Computed values

RbPb2AsBr2 (P-6m2, #187); GGA-PBEsol; volume: 32 Å³ per atom
Ga2BSb3 (Cc, #9); PET-MAD-S 1.6 (machine-learned potential); volume: 25 Å³ per atom
Co2PtNiSi4 (Pm); GFN1-xTB (tight binding) (remark: doubtful: it relaxed to a cell whose proportions differ from the given one's by over 8%); volume: 14 Å³ per atom
Ru2PtNi (Pmmm, #47); MACE-MPA-0 (machine-learned potential); volume: 14 Å³ per atom